First-principles data

With DFT-LDA, we obtain for Ir4Ni2Pd3 intermetallic in #71 (remark: doubtful: it includes the strain energy of another functional's geometry) an energy of mixing ΔE_mix (reference states: Ir4Ni5 and Ir4Pd5, both in space group I4/mmm) of 30.36 meV per atom.